Simulation summary

Calculations on the reaction HfCp(NMe2)3 → C11H22HfN3* + H* (by C-H scission; HfCp(NMe2)3 = (cyclopentadienyl)tris(dimethylamido)hafnium) at a full inhibitor layer of ethanol (bound by EtOH → C2H5O* + ½ H2; 5.7 per nm²) on bare Ru(0001) (1.57 nm² cell, gas at 10 Pa) with transition-state theory on rev-vdW-DF2//r²SCAN+rVV10 (remark: not checked against measurements; a product has no bond to the surface, and might desorb; an unconfirmed saddle; assumes that the H is carried off; the inhibitors move aside, over an unknown barrier; with estimated vibrations) yield a log10 of the net rate per site in s⁻¹, ignoring competing reactions (150 °C) of -20.5, a log10 of the net rate per site in s⁻¹, ignoring competing reactions (250 °C) of -18.0 and a log10 of the net rate per site in s⁻¹, ignoring competing reactions (350 °C) of -16.2.
Calculations on the reaction O-H* + MoO2Br2 → O-MoO2Br* + HBr on β-Si3N4(0001) with 6.0 OH and 6.0 NH per nm² (1.50 nm² cell, gas at 10 Pa) with transition-state theory on ωB97M-V//r²SCAN+rVV10 (remark: r2SCAN+rVV10 missed its lab check on sticking probabilities; the slab has a lower form) yield a log10 of the net rate per site in s⁻¹, ignoring competing reactions (150 °C) of -2.2, a log10 of the net rate per site in s⁻¹, ignoring competing reactions (250 °C) of -1.9, a log10 of the net rate per site in s⁻¹, ignoring competing reactions (350 °C) of -1.6 and a log10 of the net rate per site in s⁻¹, ignoring competing reactions (450 °C) of -1.4.
With transition-state theory on rev-vdW-DF2//r²SCAN+rVV10, we obtain for the reaction Hf(NEtMe)4 → C12H31HfN4* + H* (by C-H scission; Hf(NEtMe)4 = tetrakis(ethylmethylamido)hafnium) at a full inhibitor layer of ethanol (bound by EtOH → C2H5O* + ½ H2; 4.7 per nm²), less one molecule per cell, on bare Cu(111) surface (10 Pa gas pressure, 1.48 nm² cell) (remark: not checked against measurements; a product has no bond to the surface, and might desorb; assumes that the H is carried off; with estimated vibrations) a log10 of the net rate per site in s⁻¹, ignoring competing reactions (150 °C) of -9.3, a log10 of the net rate per site in s⁻¹, ignoring competing reactions (250 °C) of -8.4 and a log10 of the net rate per site in s⁻¹, ignoring competing reactions (350 °C) of -7.7.
Calculations on the reaction O-H* + Ru(cymene)(chd) → O-Ru(chd)(cymene·H)* (Ru(cymene)(chd) = (1,3-cyclohexadiene)(p-cymene)ruthenium) at a full inhibitor layer of acetic acid (bound by AcOH + OH* → C2H3O2* + H2O; 3.4 per nm²) on OH-terminated amorphous SiO2 (4.1 OH nm⁻²) (10 Pa gas pressure, 1.45 nm² cell) with transition-state theory on HSE06-D3(BJ)//r²SCAN+rVV10 (remark: not checked against measurements; an unconfirmed saddle; one patch of a glass that a learned potential made; the product can fall back, so it assumes a further step that takes 1 s; the slab has a lower form; with estimated vibrations) yield a log10 of the net rate per site in s⁻¹, ignoring competing reactions (150 °C) of -34.8, a log10 of the net rate per site in s⁻¹, ignoring competing reactions (250 °C) of -31.3 and a log10 of the net rate per site in s⁻¹, ignoring competing reactions (350 °C) of -28.8.
With transition-state theory on HSE06-D3(BJ)//r²SCAN+rVV10, we obtain for the reaction C5H13O3Si* + H* → C5H14O3Si at a full inhibitor layer of trimethoxy(propyl)silane (bound by Si(nPr)(OMe)3 + H* → SiC5H13O2* + CH4O; 2.0 per nm²) on amorphous TiO2 with 4.1 OH per nm² (1.46 nm² cell) (remark: r2SCAN+rVV10 missed its lab check on layers' densities and losses; one patch of a glass that a learned potential made; the loss may only thin the layer; with estimated vibrations) a log10 of the net rate per site in s⁻¹, ignoring competing reactions (150 °C) of -11.3, a log10 of the net rate per site in s⁻¹, ignoring competing reactions (250 °C) of -5.3, a log10 of the net rate per site in s⁻¹, ignoring competing reactions (350 °C) of -1.3 and a log10 of the net rate per site in s⁻¹, ignoring competing reactions (450 °C) of 1.6.
Calculations on the reaction [C4H9S]* + MoO2Cl2 → Cl* + [C4H9S]MoO2Cl at a full inhibitor layer of butanethiol (bound by BuSH → C4H9S* + H*; 0.8 per nm²) on clean a-HfO2 surface (10 Pa gas pressure, 1.19 nm² cell) with transition-state theory on rev-vdW-DF2//r²SCAN+rVV10 (remark: not checked against measurements; an unconfirmed saddle; in the adsorbed product the ligand only bridges to the surface; one patch of a glass that a learned potential made; with estimated vibrations) yield a log10 of the net rate per site in s⁻¹, ignoring competing reactions (250 °C) of 1.2, a log10 of the net rate per site in s⁻¹, ignoring competing reactions (400 °C) of 3.6 and a log10 of the net rate per site in s⁻¹, ignoring competing reactions (550 °C) of 3.3.
With transition-state theory on r²SCAN+rVV10, we obtain for the reaction O-[C4H12NSi]* + Mo(NMe2)4 → O-Mo(NMe2)3* + [C4H12NSi]NMe2 (Mo(NMe2)4 = tetrakis(dimethylamido)molybdenum) at a full inhibitor layer of bis(dimethylamino)dimethylsilane (bound by SiMe2(NMe2)2 + H* → SiC4H12N* + C2H7N; 1.8 per nm²), less one molecule per cell, on OH-terminated amorphous Al2O3 (7.2 OH nm⁻²) (10 Pa gas pressure, 1.11 nm² cell) (remark: not checked against measurements; from a constrained structure, not a true saddle; its electronic state is in doubt; one patch of a glass that a learned potential made; the slab has a lower form; the true top may be higher; with estimated vibrations) a log10 of the net rate per site in s⁻¹, ignoring competing reactions (150 °C) of -18.0, a log10 of the net rate per site in s⁻¹, ignoring competing reactions (250 °C) of -15.6 and a log10 of the net rate per site in s⁻¹, ignoring competing reactions (350 °C) of -14.0.
With transition-state theory on rev-vdW-DF2//r²SCAN+rVV10, we obtain for the reaction HCOOH → CHO2* + H* (by C-H scission) on bare W(110) surface (10 Pa gas pressure, 1.13 nm² cell) (remark: this method missed its lab check on sticking probabilities) a log10 of the net rate per site in s⁻¹, ignoring competing reactions (150 °C) of 4.6, a log10 of the net rate per site in s⁻¹, ignoring competing reactions (250 °C) of 4.5, a log10 of the net rate per site in s⁻¹, ignoring competing reactions (350 °C) of 4.5 and a log10 of the net rate per site in s⁻¹, ignoring competing reactions (450 °C) of 4.5.